Formula & Case & Method & Remark & E_seg,min (from a bulk Si substitutional site, negative if bound) [eV] \\
\hline
As substituting for Si at the Σ9 (221)[1-10] symmetric tilt grain boundary in diamond-cubic Si & charge +1, one solute atom per 1.33 nm² & r2SCAN & not checked against measurements; no finite-size charge correction & -0.13 \\